r2SCAN with HSE06 band edges predicts that the point defect Si(As) in VRuAs (space group F-43m) (at the chemical potential limit most favorable to the defect) has a defect formation energy ΔHD,q (q = 0, EF = EV) of 1.80 eV and a defect formation energy ΔHD,q (q = -1, EF = EV) of 1.81 eV. r2SCAN with HSE06 band edges gives the point defect Al(Si) in sinoite (Si2ON2) (at the chemical potential limit most favorable to the defect) (remark: further charges may be stable) a defect formation energy ΔHD,q (q = 0, EF = EV) of 2.43 eV and a defect formation energy ΔHD,q (q = -1, EF = EV) of 3.85 eV. r2SCAN+rVV10 with HSE06 band edges predicts that the point defect Li(Zn) in MgZnSn2As4 (space group I-4) (at the chemical potential limit most favorable to the defect) has a defect formation energy ΔHD,q (q = 0, EF = EV) of 0.90 eV and a defect formation energy ΔHD,q (q = -1, EF = EV) of 0.92 eV. r2SCAN+rVV10 with HSE06 band edges gives the point defect V(Se) in 2H-MoSe2 (space group P6_3/mmc) (at the chemical potential limit most favorable to the defect) a defect formation energy ΔHD,q (q = 0, EF = EV) of 1.85 eV, a defect formation energy ΔHD,q (q = -1, EF = EV) of 2.79 eV and a defect formation energy ΔHD,q (q = -2, EF = EV) of 4.37 eV.